Calculated properties

With DD-PBE0 on HSE06 geometries, we obtain for the O<sub>i</sub> defect in bixbyite diindium trioxide (charge +1, spin 1/2, about C1 symmetry, nucleus: In with 6 O at 2.16 to 2.23 Å, 4.69 Å from the atom with the most spin) a quadrupolar coupling constant C<sub>Q</sub> of ¹¹⁵In of 149 MHz and a net spin within the atom's Voronoi cell of 0.000 electrons.
With HSE06, we obtain for the Vac<sub>In</sub> defect in InGaZnO<sub>4</sub> (indium gallium zinc oxide) [#10] (Ga and Zn ordered in rows, charge -1, spin 1, on the In site with 6 O at a mean 2.19 Å, about C2h symmetry, nucleus: In with 6 O at 2.12 to 2.28 Å, 3.98 Å from the atom with the most spin, mean of 2 alike) (remark: this charge is never the stable one) a quadrupolar coupling constant C<sub>Q</sub> of ¹¹⁵In of -135 MHz, an EFG asymmetry (V<sub>xx</sub> − V<sub>yy</sub>)/V<sub>zz</sub> of 0.46 and a net spin within the atom's Voronoi cell of 0.000 electrons.